Calculated properties

| compound | symmetry | functional | min. Hf–1NN distance [Å] | longest Hf–X distance (X = first-shell neighbor) [Å] |
|---|---|---|---|---|
| HfVI6 | C2/m | r2SCAN+D3(BJ) | 2.841 | 2.841 |
| ScHfZr3 | Cm | r2SCAN | 3.180 | 3.216 |
| monoclinic HfO2 | - | r2SCAN | 2.034 | 2.237 |